| Formula | Space group | Case | Functional | Remark | Result |
|---|---|---|---|---|---|
| monoclinic Zn4PbTe3Se2 | C2/m, monoclinic | - | r²SCAN | - | electronic DOS in a window of about ±0.2 eV centered on the Fermi energy 0.095 states/eV per atom |
| SrAg2P | I-4m2 | - | r2SCAN+rVV10 | - | electronic DOS in a window of about ±0.2 eV centered on the Fermi energy 0.535 states/eV per atom; Fermi velocity averaged over the Fermi surface 3.757 10⁵ m/s |
| Ta3Nb4 | I4/mmm | -2.4% biaxial strain in the (001) plane, other dimensions held | AM05 | - | electronic DOS in a window of about ±0.2 eV centered on the Fermi energy 1.420 states/eV per atom |
| TiFeNiAl | F-43m | - | HSEsol | doubtful | electronic DOS in a window of about ±0.2 eV centered on the Fermi energy 0.206 states/eV per atom; spin polarisation in the vicinity of the Fermi level 95.84 %; largest single-site spin moment (m_max) 1.583 μB |
| cubic FeRuTiSc | F-43m, cubic | lattice parameters set to ScZrRuFe values | DFT-LDA | - | electronic DOS in a window of about ±0.2 eV centered on the Fermi energy 0.991 states/eV per atom; Fermi velocity averaged over the Fermi surface 3.272 10⁵ m/s; spin polarisation in the vicinity of the Fermi level -37.70 %; largest single-site spin moment (m_max) 0.438 μB |
| HfPt2Se5Te | P3m1 | -2.4% biaxial strain in the (0001) plane, other dimensions held | r2SCAN+rVV10 | - | electronic DOS in a window of about ±0.2 eV centered on the Fermi energy 0.085 states/eV per atom |
| hexagonal Al3Pd2IrY3 | P-62m, hexagonal | - | TM | - | electronic DOS in a window of about ±0.2 eV centered on the Fermi energy 0.674 states/eV per atom |
| CuPtSb | F-43m | - | r²SCAN | - | electronic DOS in a window of about ±0.2 eV centered on the Fermi energy 0.438 states/eV per atom; Fermi velocity averaged over the Fermi surface 9.317 10⁵ m/s; unscreened plasma energy averaged over polarisation directions 7.260 eV; ⟨ρλ⟩ (orientational average) 8.672 10⁻¹⁶ Ω m² |
| SrCaAlGa | F-43m | - | GGA-PBEsol | - | electronic DOS in a window of about ±0.2 eV centered on the Fermi energy 0.548 states/eV per atom; Fermi velocity averaged over the Fermi surface 5.247 10⁵ m/s; Hill shear modulus 23.54 GPa; polycrystalline Young's modulus (Hill) 58.08 GPa; elastic stiffness coefficient c11 51.05 GPa; elastic stiffness coefficient c12 28.99 GPa |
| WPtRh | P4/nmm | - | optB88-vdW+SOC | - | electronic DOS in a window of about ±0.2 eV centered on the Fermi energy 1.110 states/eV per atom |
| Pd2Si | Fm-3m | - | HSE | - | electronic DOS in a window of about ±0.2 eV centered on the Fermi energy 0.513 states/eV per atom; Fermi velocity averaged over the Fermi surface 6.469 10⁵ m/s |
| trigonal Mo3ZrCN3 | P3m1, trigonal | - | AM05 | - | electronic DOS in a window of about ±0.2 eV centered on the Fermi energy 0.383 states/eV per atom |
| tetragonal LuMg2Sr | P4/mmm, tetragonal | - | GGA-PBEsol | - | electronic DOS in a window of about ±0.2 eV centered on the Fermi energy 1.073 states/eV per atom; Hill shear modulus 14.70 GPa; polycrystalline Young's modulus (Hill) 38.02 GPa; elastic stiffness coefficient c11 36.73 GPa; elastic stiffness coefficient c12 29.49 GPa; elastic stiffness coefficient c13 25.85 GPa |
| cubic Zn2Cu6N | Fm-3m, cubic | - | rev-vdW-DF2 | - | electronic DOS in a window of about ±0.2 eV centered on the Fermi energy 0.383 states/eV per atom |
| hexagonal titanium monoselenide | P63/mmc, hexagonal | -0.5% uniaxial strain parallel to [0001] | PBEsol+D3(BJ) | - | electronic DOS in a window of about ±0.2 eV centered on the Fermi energy 0.511 states/eV per atom; Fermi velocity averaged over the Fermi surface 2.567 10⁵ m/s; energy relative to the unstrained structure 0.272 meV per atom; longitudinal stress in uniaxial tension (+) or compression (−) -1.124 GPa |
| orthorhombic PbBePAs | I212121, orthorhombic | - | DFT-LDA | - | electronic DOS in a window of about ±0.2 eV centered on the Fermi energy 0.042 states/eV per atom |
| ZrTiAs | I4/mmm | at 15 GPa | HSE | - | electronic DOS in a window of about ±0.2 eV centered on the Fermi energy 0.340 states/eV per atom |
| tetragonal SnLa4Se3 | I4/mmm, tetragonal | - | SG4 | - | electronic DOS in a window of about ±0.2 eV centered on the Fermi energy 0.438 states/eV per atom |
| hexagonal Al3Pd2Y | P6/mmm, hexagonal | - | vdW-DF3-opt2 | - | electronic DOS in a window of about ±0.2 eV centered on the Fermi energy 0.423 states/eV per atom |
| La2PtNiZn4 | Amm2 | - | r²SCAN | - | electronic DOS in a window of about ±0.2 eV centered on the Fermi energy 0.437 states/eV per atom |
| tetragonal Rh2Ti5Ta | P-4m2, tetragonal | - | OFR2 | - | electronic DOS in a window of about ±0.2 eV centered on the Fermi energy 1.290 states/eV per atom |
| trigonal MoHfS3Te | P3m1, trigonal | at p = 3 GPa | DFT-LDA | - | electronic DOS in a window of about ±0.2 eV centered on the Fermi energy 0.644 states/eV per atom |
| monoclinic ReMoTiS6 | Cm, monoclinic | at p = 1.5 GPa | DFT-LDA | - | electronic DOS in a window of about ±0.2 eV centered on the Fermi energy 0.200 states/eV per atom |
| Nb6InSn | Pm-3 | -1% uniaxial strain along [001] | optB88-vdW | - | electronic DOS in a window of about ±0.2 eV centered on the Fermi energy 1.491 states/eV per atom |
| monoclinic SnNi | P21/m, monoclinic | lattice parameters set to CuSn values | HSE | - | electronic DOS in a window of about ±0.2 eV centered on the Fermi energy 0.503 states/eV per atom; Fermi velocity averaged over the Fermi surface 7.040 10⁵ m/s |
| tetragonal WTaGeSi3 | P4mm, tetragonal | - | r²SCAN | - | electronic DOS in a window of about ±0.2 eV centered on the Fermi energy 0.212 states/eV per atom |
| trigonal TiHf3P4 | P3m1, trigonal | - | TM | - | electronic DOS in a window of about ±0.2 eV centered on the Fermi energy 0.273 states/eV per atom |
| trigonal V2NbTaC2 | P3m1, trigonal | - | DFT-LDA | - | electronic DOS in a window of about ±0.2 eV centered on the Fermi energy 0.495 states/eV per atom |
| SrMgPd6 | P4/mmm | - | HSE | - | electronic DOS in a window of about ±0.2 eV centered on the Fermi energy 0.551 states/eV per atom |
| TiVSi2 | P2/m | - | TM | - | electronic DOS in a window of about ±0.2 eV centered on the Fermi energy 0.690 states/eV per atom; Fermi velocity averaged over the Fermi surface 3.570 10⁵ m/s |
| trigonal Zn2Ni2NbTi | P-3m1, trigonal | +2% uniaxial strain parallel to [1-100] | HSE | - | electronic DOS in a window of about ±0.2 eV centered on the Fermi energy 0.361 states/eV per atom; energy relative to the unstrained structure 3.473 meV per atom; longitudinal stress in uniaxial tension (+) or compression (−) 4.081 GPa |
| tetragonal Ag2CuMg3 | P4/mmm, tetragonal | - | r2SCAN+SOC | - | electronic DOS in a window of about ±0.2 eV centered on the Fermi energy 0.300 states/eV per atom |